First-principles data

At the r2SCAN meta-GGA level, diamond (space group Fd-3m) doped with 1.56 at.% substitutional germanium on carbon sites (2.8×10²¹ atoms/cm³) (periodic array of neutral dopants, at the undoped r2SCAN lattice) shows a mean linear lattice strain if the cell were freed of 1.039 % and a linear lattice strain per dopant density of 3.75 Å³.
According to rev-vdW-DF2, the band of the rock of CH3 bonded to Si (mixed with the antisymmetric Si-C stretch of CH3 bonded to Si; the 3rd highest in wavenumber of 3 such; 3 modes per cell) at the reacting site after the step SiMe3Cl → SiMe3* + Cl* on bare monoclinic HfO2(-111) (1.3 nm² cell) (remark: such values missed their lab check in r2SCAN+rVV10; the product may have lower forms) has a harmonic wavenumber (intensity-weighted mean) of 670 cm-1.
At the PBEsol on HSE06 geometries level, Ta_Ga in β-gallia (space group C2/m, no. 12) (charge +1, spin 1/2, on the Ga site with 6 O at a mean 2.00 Å, about Cs symmetry, nucleus: Ta with 6 O at 1.97 to 2.14 Å, part of the defect and with the most spin) (remark: transition-metal guests' couplings missed their lab check; sensitive to the k-mesh; much of the isotropic part may be the PAW potential's error; the PAW potential made test molecules' isotropic parts too large; rough, as it's sensitive to the k-mesh; the orbital term is left out, and may be large; the isotropic part lacks core polarization) shows an isotropic ¹⁸¹Ta hyperfine coupling a of 135 MHz.
According to ωB97X-D3(BJ), the product complex of the gas-phase reaction Hf(MeCp)2(CH3)2 + Si(OH)(CH3)(OSiH3)2 → Hf(OSi(CH3)(OSiH3)2)(MeCp)(CH3)2 + MeCpH (singlet; second reactant: a molecular model of a silanol beside a methyl; surface modeled: a low-k organosilicate; MeCpH: 1-methylcyclopentadiene) has an entropy at 298 K and 1 bar relative to the separated reactants of -169.7 J/(mol K) and a total Hirshfeld charge on the first reactant's atoms of 0.22 e.
According to r2SCAN+rVV10, α-PbO2-type TiO2 with 1 Lu for Ti and 1 Ta for Ti in 16 formula units (lowest arrangement found, stress-free, space group P1) (remark: not checked against measurements; the α-PbO2-type cell's phonons weren't tested) has a mean bond length of Ti of 1.940 Å, an effective coordination number of Ti of 5.5, a mean bond length of Ta of 1.977 Å, an effective coordination number of Ta of 5.7, a mean bond length of Lu of 2.145 Å and an effective coordination number of Lu of 5.8.
According to PBEsol (partly with r2SCAN force constants) + T-matrix and Boltzmann transport, Liᵢ in diamond (carbon) (neutral, 1 unpaired electron, 1e20 defects/cm³) (remark: the same calculation in r2SCAN missed its lab check; leaves out scattering by the defect's spin or reorientation; from a small supercell, whose images affect the defect strongly) has a lattice thermal conductivity at 200 K of 2130 W/(m K), a lattice thermal conductivity at 400 K of 689 W/(m K) and a lattice thermal conductivity at 600 K of 509 W/(m K).
According to HSE06 hybrid DFT, vanadium on the Si site adjacent to P on the C site in 4H-carborundum (4H polytype, charge +1, spin 1/2, on the quasi-cubic site of C and the quasi-cubic site of Si, about Cs symmetry, nucleus: C with 3 Si at 1.86 Å and 1 V at 1.96 Å, 1.96 Å from the atom with the most spin, mean of 2 alike) has a principal ¹³C hyperfine value (smallest in size) of -8.52 MHz, a principal ¹³C hyperfine value (middle in size) of -16.7 MHz, a principal ¹³C hyperfine value (largest in size) of -17.5 MHz and a core-polarization part of the isotropic ¹³C hyperfine coupling of 0.82 MHz.
According to DFT (PBEsol), the band of the symmetric C-H stretch of CH3 bonded to C (mixed with the antisymmetric C-H stretch of CH3 bonded to N; one mode per cell) at the reacting site after the step O-H* + (O)2Hf(NEtMe)2* → (O)3Hf(NEtMe)* + HNEtMe (earlier: Hf(NEtMe)4 binds at O-H and loses NEtMe as HNEtMe, then the grafted group loses NEtMe as HNEtMe to another O-H) on amorphous SiO₂ surface model (OH coverage = 4.1 nm⁻²) (1.5 nm² cell) (remark: such values missed their lab check in r2SCAN+rVV10; one small patch, and a learned potential made the glass; the product may have lower forms) has a harmonic wavenumber of 2951 cm-1.
According to r2SCAN meta-GGA, an interstitial Rh atom in a-SiOₓ (x = 1.5) (charge +2, mean over cells' lowest sites) (remark: this method missed its lab check; the glass is a bond-switching model; charge or spin leaves the guest in some cells) has a distance from Rh to its nearest atom of 2.20 Å.
At the RPBE//rev-vdW-DF2 level, cleavage of SiH₂Cl₂* into SiHCl₂* + H* on a CoSi₂(111) slab terminated by Si and pre-covered by 1.8 PF₃ per nm² (1.12 nm² cell) (remark: the reactant is unbound in this method, so this means little) shows an activation barrier from the adsorbed reactant of 0.63 eV.
According to rev-vdW-DF2, SiICH₃/ScSi(010) (Sc/Si-terminated, axis convention c < a < b) (remark: this method missed its lab check; some starts fell apart, so it may be short-lived) has a formation energy (against CH4(g), SiH4(g), HI(g) and H2(g)) of -0.15 eV.
At the DFT (PBEsol) level, randomly placed Ru atoms on Mo sites in Mo (space group Im-3m) (6.0 per 100 lattice sites) shows a density of 10.6 g/cm³ and a volume change from the perfect crystal with as many sites (uncertain by 0.5 points or more) of -0.7 %.